Computed values

crystal & space group & system & method & DOS within ~0.2 eV of E$_{F}$ [states/eV per atom] & half-trace of the in-plane stress tensor (compression negative) [GPa] \\
\hline
Hf$_{2}$ZrNb$_{2}$N$_{5}$ & No. 166 & +2% biaxial strain in the (0001) plane & PBE & 0.424 & 6.663 \\